Computed values

crystal & space group & system & theory & remark & result \\
\hline
Ru & P6$_{3}$/mmc & Ca replacing Ru at the peak of the γ-surface path for a 1/3[$\bar{1}$2$\bar{1}$0] displacement on (10$\bar{1}$0) & RPBE on r²SCAN geometries & not checked against measurements & segregation energy (on the site nearest the fault plane, negative if bound) -1.210 eV \\
AlF* → Al* + F* on Mo(111) & - & - & harmonic transition-state theory on RPBE//rev-vdW-DF2 & - & log10 of the forward rate constant in s⁻¹ (200 °C) 9.5; log10 of the forward rate constant in s⁻¹ (300 °C) 10.1; log10 of the forward rate constant in s⁻¹ (400 °C) 10.5; log10 of the backward rate constant in s⁻¹ (300 °C, per site at unit coverages) 10.2; log10 of the reaction probability per collision from the gas (300 °C) 0.0 \\
InGaZnO$_{4}$ & P2/m & S$_\text{O}$ center, Ga and Zn ordered in rows, charge +1, spin 1/2, on the O site with 2 Ga and 2 Zn at a mean 2.03 Å, about Cs symmetry, nucleus: S with 2 Ga at 2.25 Å and 2 Zn at 2.27 to 2.46 Å, part of the defect and with the most spin & PBEsol on HSE06 geometries & this charge is never the stable one & quadrupole coupling eQVzz/h of ³³S -16.4 MHz; net spin on the atom (in its Voronoi cell) 0.419 electrons \\
gas-phase dissociation LaCl3(SMe2) → LaCl2(SMe2) + Cl & - & - & ωB97M-V//ωB97X-D3(BJ) & not checked against measurements & bond dissociation energy at 0 K 5.68 eV \\
*HCOOH → *CHOH + *O over Ir(111) & - & - & harmonic transition-state theory on rev-vdW-DF2 & this method missed its lab check on barriers & log10 of the forward rate constant in s⁻¹ (200 °C) 2.6; log10 of the forward rate constant in s⁻¹ (300 °C) 4.2; log10 of the forward rate constant in s⁻¹ (400 °C) 5.3; log10 of the backward rate constant in s⁻¹ (300 °C, per site at unit coverages) 5.6; log10 of the reaction probability per collision from the gas (300 °C) -6.2 \\
Ta(CH$_{3}$)$_{2}$Cl(ads) → Ta(CH$_{3}$)$_{2}$(ads) + Cl(ads) on Al-terminated Al$_{3}$Ta(110) & - & - & RPBE//rev-vdW-DF2 & this method puts whole depositions too far uphill & reaction energy (each species adsorbed separately) -0.02 eV \\
amorphous indium gallium zinc oxide with an atomic ratio of In:Ga:Zn = 3:2:1 & - & In atom (bonded to 5 O; to 4 O without the defect; 3.06 Å from the defect) at interstitial H (charge +1; as a hydroxyl; nearest metals In at 2.6 Å, Ga at 2.6 Å, In at 2.8 Å, In at 3.1 Å and In at 3.1 Å) & r²SCAN & such values missed their lab check, which had only other elements; a learned potential made the glass; includes a lasting rearrangement of the glass & quadrupole coupling C_Q of ¹¹⁵In -240 MHz; field-gradient asymmetry η 0.50 \\
isolated system of one neutral gallium atom and one neutral gold atom & - & lowest electronic state found, relative to the separate atoms & scalar-relativistic LDA & not checked against measurements & interaction energy (1.4 Å apart) 27.41 eV; interaction energy (1.5 Å apart) 15.57 eV; interaction energy (1.6 Å apart) 7.988 eV; interaction energy (1.8 Å apart) 0.069 eV; interaction energy (2 Å apart) -2.999 eV; interaction energy (2.2 Å apart) -3.999 eV \\
pseudomorphic Ni on clean Ta-terminated θ-TaN(0001) & - & - & r²SCAN+rVV10 & - & biaxial misfit strain (positive if stretched) (against its own fcc (111)) 19.6 % \\
amorphous indium gallium zinc oxide with an atomic ratio of In:Ga:Zn = 1:1:2 & - & Ga atom (bonded to 4 O; 3.07 Å from the defect) at interstitial H (charge -1; as a hydroxyl; nearest metals Zn at 2.3 Å, In at 2.5 Å, In at 2.8 Å, Zn at 2.8 Å and Ga at 3.1 Å) & LAK on r²SCAN geometries & such values missed their lab check; a learned potential made the glass; it may ionize in a larger cell; metals trap two of the electrons, and in HSE06 such forms are almost never as stable as charge +1; includes a lasting rearrangement of the glass; the sign means little, as η is near 1 & quadrupole coupling C_Q of ⁷¹Ga 9.4 MHz \\
the coincidence interface of Al3Sc(111) with Ti(0001) & - & matched at 1:4 surface cells, rotated by 0°, Ti strained by -1.6% and -1.6% & r²SCAN & an idealized interface & shortest Al-Ti distance across the interface 2.79 Å; shortest Sc-Ti distance across the interface 3.02 Å \\
bare TiN(100) & - & C atom (bonded to 3 H and C) of intact adsorbed EtSH, coverage 0.86 per nm² & r²SCAN on r²SCAN+rVV10 geometries & the hole is probably overscreened in this small cell & Bader charge of C (with the core hole, counting its charge) -1.17 e; adsorbate's gain of Bader electrons with the core hole (which overstates the charge transfer) 0.66 \\
splitting of SiClN(CH$_{3}$)$_{2}$* into N(CH$_{3}$)$_{2}$* and SiCl* on the scandium/silicon-terminated (010) face of ScSi (c the shortest axis, b the longest) & - & - & rev-vdW-DF2 & a reactant or product has no intact minimum; further bonds break past the saddle & N-Si distance in the transition state (breaking bond) 2.87 Å; magnitude of the transition state's imaginary frequency (rigid slab) 103 cm-1; net Bader charge on the adsorbate in the transition state -1.35 e \\
surface reaction AlH(CH$_{3}$)$_{2}$_ads → AlH(CH$_{3}$)_ads + CH$_{3}$_ads at the Al-terminated (001) surface of θ-CuAl$_{2}$ & - & - & harmonic transition-state theory on r²SCAN+rVV10//rev-vdW-DF2 & the same calculation in rev-vdW-DF2 missed its lab check on barriers & log10 of the forward rate constant in s⁻¹ (200 °C) 10.4; log10 of the forward rate constant in s⁻¹ (300 °C) 10.6; log10 of the forward rate constant in s⁻¹ (400 °C) 10.7; log10 of the backward rate constant in s⁻¹ (300 °C, per site at unit coverages) 10.9; log10 of the reaction probability per collision from the gas (300 °C) 0.0 \\
monoclinic HfO$_{2}$ & - & Na$_\text{Hf}$ center, net spin 1 μB at charge 0 and 0 μB at charge -1, in a metastable form at charge 0 & HSE06 & the host also self-traps holes; from an extrapolated curve; such barriers missed their lab check, and real ones can be far lower & classical capture barrier from the configuration-coordinate curves (hole capture at charge -1) 0.01 eV; Marcus capture barrier (hole capture at charge -1) 0.02 eV \\
Si-terminated IrSi(011) slab (axes b < a < c) carrying adsorbed SiI$_{3}$CH$_{2}$CHCH$_{2}$ & - & - & RPBE//rev-vdW-DF2 & the same calculation in rev-vdW-DF2 missed its lab check & adsorption energy (negative if bound) 0.17 eV; formation energy (against CH4(g), SiH4(g), HI(g) and H2(g)) 1.65 eV \\
α-cristobalite SiO2(101) with 4.9 single silanols per nm² & - & band of the Si-O stretch of O bonded to Hf and Si (mixed with the Hf-O stretch of O bonded to Hf and Si; one mode per cell) at the reacting site before the step O-HfCl3* + N2H4 → O-HfCl2(NHNH2)* + HCl (earlier: HfCl4 binds at O-H and loses Cl as HCl), 1.6 nm² cell & rev-vdW-DF2 & such values missed their lab check in r2SCAN+rVV10 & harmonic wavenumber 998 cm-1 \\
bare α-Al$_{2}$O$_{3}$ (0001) substrate & - & I atom (in I3Si; bonded to Si, and to Al of the surface; one of 2 alike) of reacted SiI4 (split into I3Si (on Al and O) and I (on Al)), coverage 0.73 per nm² & r²SCAN ΔSCF on r²SCAN+rVV10 geometries & its lab check passed, but had no case like this; other products may be lower & core-level I 3d5/2 binding energy (from the vacuum level of the adsorbate-free surface, calibrated to one measured line) 625.98 eV \\
aqueous cleavage of the Al-F bond of [AlF(H2O)4-F]⁺ by F⁻ & - & 3 further explicit waters, etchant at 1 mol/L, a path on which the metal first binds the new group & PBE0-D3(BJ)/SMD//B3LYP-D4 & this method missed its lab check & Gibbs energy of the reactant complex relative to the separated reactants (25 °C) -21.0 kJ/mol; Gibbs energy of the first transition state relative to the separated reactants (Al-F forms, 25 °C) 15.0 kJ/mol; Gibbs energy of the intermediate relative to the separated reactants (with the bond whole and a new group other than water on the metal, 25 °C) -42.9 kJ/mol; Gibbs energy of the second transition state relative to the separated reactants (Al-F breaks, 25 °C) 15.5 kJ/mol; Gibbs energy of the product complex relative to the separated reactants (25 °C) -23.6 kJ/mol \\
gas-phase reaction SnCl3(NiPr2) → SnHCl3 + iPrN=CMe2 & - & - & transition-state theory on ωB97M(2)//PBE0-D3(BJ) & not checked against measurements & log10 of the high-pressure rate constant in s⁻¹ (200 °C) -10.7; log10 of the high-pressure rate constant in s⁻¹ (300 °C) -6.5; log10 of the high-pressure rate constant in s⁻¹ (400 °C) -3.6 \\
surface-bound SiBrI$_{3}$ on silicon-terminated tetragonal WSi$_{2}$(112) & - & - & rev-vdW-DF2 & an adsorbate has partly split; some starts fell apart, so it may be short-lived & shortest bond from adsorbate I to surface Si 2.57 Å; Br-Si bond length within the adsorbate 2.31 Å; longest Si-I bond length within the adsorbate 3.12 Å \\
Si-I & - & H$_\text{i}$ center, charge -1, C3v symmetry, atom: the defect's H, with 1 Si as neighbours & r²SCAN & may depend on the cell's size and k-points & on-site force constant (stiffest axis, with all other atoms held) 4.47 eV/Å²; on-site force constant (middle axis, with all other atoms held) 2.04 eV/Å²; on-site force constant (softest axis, with all other atoms held) 2.04 eV/Å²; harmonic zero-point energy with H less that with D 46 meV \\
substitutional O at the Co site 0.9 Å below the Co/Si-terminated CoSi(100) surface & - & O relaxes off the site & BEEF-vdW on rescaled rev-vdW-DF2 geometries & the same calculation in rev-vdW-DF2 missed its lab check on pure metals; the clean slab may be magnetic & substitution energy (O taken from gaseous H2O minus H2, Co returned to ferromagnetic solid Co) 0.68 eV \\
amorphous indium gallium zinc oxide with an atomic ratio of In:Ga:Zn = 4:2:3 & - & O atom (bonded to 1 In and 2 Ga at 1.81 to 2.10 Å), defect-free, quenched sample 6 & r²SCAN & such values missed their lab check; a learned potential made the glass & quadrupole coupling C_Q of ¹⁷O 5.15 MHz; field-gradient asymmetry η 0.21 \\
gas-phase dissociative ionization e⁻ + FeCpH → FeH + Cp⁺ + 2 e⁻ & - & - & CCSD(T)//ωB97X-D3(BJ) & not checked against measurements; spin-contaminated & thermochemical threshold energy at 0 K 12.46 eV \\
H loss from SiH$_{4}$* to form SiH$_{3}$* and H* on the Si-terminated (111) facet of C54-type TiSi$_{2}$ already bearing 10.3 Cl adatoms per nm² & - & 1.36 nm² cell & harmonic transition-state theory on r²SCAN+rVV10//rev-vdW-DF2 & the same calculation in rev-vdW-DF2 missed its lab check on clean surfaces' barriers; the surface itself rearranges; the layer rearranges into a lower form than its reference; the layer has a lower arrangement that the search missed; counts from the reactant's rearranged layer; the top may be too high, as its layer is in a higher form than the reactant's; may include a further rebuilding of the surface & log10 of the forward rate constant in s⁻¹ (200 °C) 0.8; log10 of the forward rate constant in s⁻¹ (300 °C) 2.5; log10 of the forward rate constant in s⁻¹ (400 °C) 3.6 \\
NiSi (MnP-type), (110) twin boundary, P on Si site & - & substituting for Si 1.9 Å from the boundary plane, one solute atom per 0.68 nm² & r²SCAN & not checked against measurements & segregation energy from a substitutional site in bulk NiSi (negative if bound) -0.04 eV \\
hexagonal wurtzite GaN(0001) slab between the N-terminated (111) surfaces of two TaN electrodes shorted together & - & 8 cation planes thick, rock-salt TaN strained to fit the film, abrupt single-domain model & r²SCAN+rVV10 & not checked against measurements; an electrode reconstructed & out-of-plane polarization in the film's middle as a share of the bulk's 99 % \\
Si(001)-(2×1):H surface, apart from the reacting sites & - & reaction SiHCl3(g) → SiHCl2* + Cl* (dissociative adsorption; SiHCl2 goes to the Ge atom and Cl to the Si atom) at neighbouring atoms of two dimers in one row (bare Si and bare Ge), 2.36 nm² cell & transition-state theory on rev-vdW-DF2//r²SCAN+rVV10 & r2SCAN+rVV10 missed its lab check on barriers & log10 of the rate of crossing the barrier in s⁻¹ (from the gas at 1 Torr, per free site, 400 °C) 3.2; log10 of the rate of crossing the barrier in s⁻¹ (from the gas at 1 Torr, per free site, 600 °C) 2.9; log10 of the rate of crossing the barrier in s⁻¹ (from the gas at 1 Torr, per free site, 800 °C) 2.7; log10 of the rate of crossing the barrier in s⁻¹ (from the gas at 1 Torr, per free site, 1000 °C) 2.6; log10 of the rate constant of crossing the barrier in s⁻¹ (from the adsorbed state, 400 °C) 11.3; log10 of the rate constant of crossing the barrier in s⁻¹ (from the adsorbed state, 600 °C) 11.5 \\
elementary step TaNF$_{4}$* → TaNF$_{3}$* + F* on the N-terminated (10$\bar{1}$1) surface of ε-phase TaN & - & - & rev-vdW-DF2 & - & Ta-F distance in the transition state (breaking bond) 3.02 Å; magnitude of the transition state's imaginary frequency (rigid slab) 97 cm-1; net Bader charge on the adsorbate in the transition state -1.46 e; zero-point correction to the forward barrier -0.01 eV \\
Pd & Fm$\bar{3}$m & in tension along [110], other stresses relaxed & r²SCAN & a lower, probably false magnetic state was set aside; run without spin, though a magnetic state lies lower at the highest stress & volume change (at 1% tensile strain) 0.2 %; volume change (at 2.5% tensile strain) 0.5 %; volume change (at 3.8% tensile strain) 0.6 %; volume change (at 4.4% tensile strain) 0.7 %; volume change (at 5% tensile strain) 0.7 %; volume change (at 7.5% tensile strain) 1.0 % \\
reaction C6H6* → CHCHCHCHCHCH* on Rh(111) & - & - & harmonic transition-state theory on RPBE//rev-vdW-DF2 & - & log10 of the forward rate constant in s⁻¹ (200 °C) -1.9; log10 of the forward rate constant in s⁻¹ (300 °C) 0.8; log10 of the forward rate constant in s⁻¹ (400 °C) 2.7; log10 of the backward rate constant in s⁻¹ (300 °C) 7.6; log10 of the reaction probability per collision from the gas (300 °C) -11.4 \\